DFT results

Q: What does r2SCAN give for LiCdBO3 [P-1]?
A: The high-frequency dielectric constant ε_∞ is 3.12, the vibrational part of the static dielectric constant is 4.38, the refractive index n is 1.77, the birefringence is 0.096, the sub-gap reflectivity R is 0.077 and the electronic part of the polarisability (α_el) is 6.49 Å³ per formula unit.

Q: What does r2SCAN with spin–orbit coupling give for TaTc [Pm-3m] (remark: The undoped crystal's own electrons and holes change the coefficient by 10 μV/K or more up to 10²¹ per cm³ at 300 K, up to 10²¹ at 600 K and up to 10²¹ at 900 K, and the second set's often at heavier doping and lower temperature too. Those values hang on the overlap, and on giving electrons and holes the same relaxation time. HSE06 gives these bands no gap)?
A: The Seebeck coefficient S of the undoped material at 300 K is 3 μV K⁻¹, the Seebeck coefficient S of the undoped material at 600 K is 6 μV K⁻¹ and the Seebeck coefficient S of the undoped material at 900 K is 9 μV K⁻¹.

Task: estimate the HSE06 with spin–orbit coupling result for conduction-band electrons in cubic Zn2Ge3O8 [P4332].
Answer: Seebeck coefficient S at T = 600 K and doping concentration 1e+18 cm⁻³ -429 μV K⁻¹, Seebeck coefficient S at T = 600 K and doping concentration 1e+19 cm⁻³ -237 μV K⁻¹ and Seebeck coefficient S at T = 600 K and doping concentration 1e+20 cm⁻³ -83 μV K⁻¹

Q: What does r2SCAN+U give for monoclinic BiCoO(PO4) [P21/c] (at 600 kelvin)?
A: The cubic force at classical thermal amplitudes (% of harmonic) is 19, the 4ph percentage of the scattering rate of heat-carrying modes is 18 and the percentage of κ_lat carried by phonon coherences is 39.

Q: What does r2SCAN+rVV10 and r2SCAN give for orthorhombic AlSbSe3 [Cmc21]?
A: The frequency of the most intense IR-active phonon is 407 1/cm, the maximum IR mode intensity is 520 km/mol, the total intensity of the IR-active modes is 1895 km/mol and the highest longitudinal-optic (LO) polar mode frequency is 438 1/cm.

Task: estimate the PBEsol with spin–orbit coupling result for Pt3Te2 [R32].
Answer: a-axis resistivity at 300 K 22 uOhm cm and electrical resistivity along the c axis at 300 K 24 uOhm cm

Q: What does r2SCAN give for monoclinic Mg3Al2N4 [C2/c]?
A: The formation energy from the elements is -1.14 eV atom⁻¹.

Task: estimate the r2SCAN+rVV10 result for NbS2Br2 [C2/m] (at 300 K).
Answer: phonon thermal conductivity 4.8 W/(m·K), lattice thermal conductivity without isotope scattering 4.9 W/(m·K), κ_ph with boundary scattering for 100 nm grains 3.1 W/(m·K), lattice thermal diffusivity 3.2 mm²/s, isochoric volumetric heat capacity 1.53 MJ/(m³ K) and heat-capacity-weighted anharmonic linewidth-to-frequency ratio in percent 1.1